| Formula | Symmetry | Case | Theory | Remark | Result |
|---|---|---|---|---|---|
| Ca7Pd2Au2 | Imm2 | (010) surface, 22.9 Å film | hybrid DFT (HSE06) | doubtful: it includes the strain energy of another functional's geometry | surface energy σ 0.70 J/m^2 |
| Fe3Al2Si3 | P-1 | Hg substituting for Al (15-fold site), 1 in 8 | optB86b-vdW | doubtful: it includes the strain energy of another functional's geometry | substitutional energy 2.31 eV |